barium disulfate [Cc] / DFT-HSE06 / volume 14.4 Å³/atom